Ca3Pd2Si4 (space group C2/m) by DFT (r2SCAN) => average atomic basin volume of calcium from Bader analysis 13.5 Å³, average atomic basin volume of palladium from Bader analysis 23.3 Å³, average atomic basin volume of silicon from Bader analysis 22.8 Å³
BaCu2 (space group P6/mmm) by DFT (r2SCAN) => ε2 at 0.5 eV excluding the intraband (Drude) term 27, ε2 at 0.75 eV excluding the intraband (Drude) term 28, ε2 at 1 eV excluding the intraband (Drude) term 23, ε2 at 1.25 eV excluding the intraband (Drude) term 21, ε2 at 1.5 eV excluding the intraband (Drude) term 19, ε2 at 2 eV excluding the intraband (Drude) term 12